PBEsol gives a zinc-on-nickel substitution (5-fold site) in Sr2MnNi3Ge4 (C222) (1 in every 9 substituted) (remark: doubtful: it relaxed to a cell whose proportions differ from the given one's by over 8%) a substitution energy of 0.39 eV.